Simulation summary

## vanadium(IV) selenide in P2₁/m
r2SCAN+rVV10 results
energy of formation: -0.84 eV/atom